{"compound": "tetragonal Pd12Ta2V", "space_group": "I4/m", "method": "r2SCAN meta-GGA", "energy of formation [eV per atom]": -0.3}
{"compound": "trigonal CN4Ru2Ta3", "space_group": "P3m1", "method": "PET-OMat-S (machine-learned potential)", "energy of formation [eV per atom]": -0.3}
{"compound": "rhombohedral Be2SSe4Zn3", "space_group": "R3m", "method": "DFT (PBEsol)", "energy of formation [eV per atom]": -0.7}
{"compound": "orthorhombic AsCoNi", "space_group": "Pnma", "method": "OFR2", "energy of formation [eV per atom]": -0.2}
{"compound": "Lu2ZnSi2", "space_group": "Immm", "method": "AM05", "remark": "doubtful: it includes the strain energy of another functional's geometry", "energy of formation [eV per atom]": -0.7}
{"compound": "NiCu7", "space_group": "I4/mmm", "method": "r2SCAN meta-GGA", "energy of formation [eV per atom]": 0.0}
{"compound": "tetragonal bismuth antimonate", "space_group": "I41/amd", "method": "WC", "remark": "doubtful: it includes the strain energy of another functional's geometry", "energy of formation [eV per atom]": -1.2}
{"compound": "hexagonal Cr6Ge6Ta", "space_group": "P6/mmm", "method": "r2SCAN meta-GGA", "energy of formation [eV per atom]": 0.1}
{"compound": "CdBe4S3Te2", "space_group": "Imm2", "method": "PET-OMAD-S (machine-learned potential)", "energy of formation [eV per atom]": -0.6}
{"compound": "monoclinic HgMgS2", "space_group": "P21/m", "method": "HSE06 hybrid DFT", "remark": "doubtful: it includes the strain energy of another functional's geometry", "energy of formation [eV per atom]": -0.8}
{"compound": "SmNiSi", "space_group": "I41md", "method": "MACE-MPA-0 (machine-learned potential)", "energy of formation [eV per atom]": -0.8}
{"compound": "TiZr2Cu", "space_group": "P4mm", "method": "RPA@r²SCAN", "energy of formation [eV per atom]": -0.1}
{"compound": "IrCuS4", "space_group": "P2/m", "method": "PET-MAD-S 1.6 (machine-learned potential)", "energy of formation [eV per atom]": -0.3}
{"compound": "tetragonal CaPo4Tl2", "space_group": "I4/mmm", "method": "r2SCAN meta-GGA", "energy of formation [eV per atom]": -0.5}
{"compound": "orthorhombic AgCuMn4Pt2", "space_group": "C222", "method": "r2SCAN meta-GGA", "energy of formation [eV per atom]": -0.4}
{"compound": "AuBiS2", "space_group": "R-3m", "method": "PBEsol+D3(BJ)", "remark": "doubtful: it includes the strain energy of another functional's geometry", "energy of formation [eV per atom]": -0.2}
{"compound": "rhombohedral Ag4Sn", "space_group": "R-3m", "method": "RPA@r²SCAN", "remark": "doubtful: it includes the strain energy of another functional's geometry", "energy of formation [eV per atom]": 0.1}
{"compound": "monoclinic As2Ni3Te2", "space_group": "C2/m", "method": "DFT (PBEsol)", "energy of formation [eV per atom]": -0.3}
{"compound": "tetragonal Hf3Rh2Ru", "space_group": "P4/mmm", "method": "r2SCAN meta-GGA", "energy of formation [eV per atom]": -0.9}
{"compound": "monoclinic potassium cyanamide", "space_group": "C2/m", "method": "optB88-vdW", "energy of formation [eV per atom]": -0.7}
{"compound": "rhombohedral Ga4Pd3Pt", "space_group": "R3", "method": "SevenNet-l3i5 (machine-learned potential)", "energy of formation [eV per atom]": -0.7}
{"compound": "hexagonal C2GaGeMo4", "space_group": "P-6m2", "method": "DFT (PBEsol)", "energy of formation [eV per atom]": -0.2}
{"compound": "tetragonal CdHgSeTe", "space_group": "P-4m2", "method": "LAK", "remark": "doubtful: it includes the strain energy of another functional's geometry", "energy of formation [eV per atom]": -0.4}
{"compound": "trigonal N4Sc2Zr3", "space_group": "P-3m1", "method": "DFT-LDA", "energy of formation [eV per atom]": -2.0}
{"compound": "5H-BaCrO3", "space_group": "P-3m1", "method": "r2SCAN meta-GGA", "remark": "not the ground state", "energy of formation [eV per atom]": -2.6}
{"compound": "tetragonal CoMnSe2", "space_group": "P-4m2", "method": "RPA@PBEsol", "remark": "doubtful: it includes the strain energy of another functional's geometry", "energy of formation [eV per atom]": -0.4}
{"compound": "rhombohedral AgGaSTe", "space_group": "R3m", "method": "DFT-LDA", "remark": "doubtful: it includes the strain energy of another functional's geometry", "energy of formation [eV per atom]": -0.2}
{"compound": "rhombohedral KO2Ta", "space_group": "R3m", "method": "DFT (PBEsol)", "energy of formation [eV per atom]": -2.2}
{"compound": "AlCTa2 MAX phase", "space_group": "P63/mmc", "method": "N12", "energy of formation [eV per atom]": -0.6}
{"compound": "rhombohedral Ca2GaPd3", "space_group": "R-3m", "method": "DFT (PBEsol)", "energy of formation [eV per atom]": -0.8}
{"compound": "trigonal HgS2Sn", "space_group": "P-3m1", "method": "WC", "energy of formation [eV per atom]": -0.3}
{"compound": "ZnTaNi2", "space_group": "P4/mmm", "method": "r²SCAN+rVV10", "energy of formation [eV per atom]": -0.2}